crystal; symmetry; functional; remark; volume [Å³ per atom]
AgAlSeS; Cc; r2SCAN meta-GGA; -; 22.8
NaAgBe2Sb2; C2/m; r2SCAN meta-GGA; doubtful: this method may have relaxed the cell to another structure than the given one; 21.1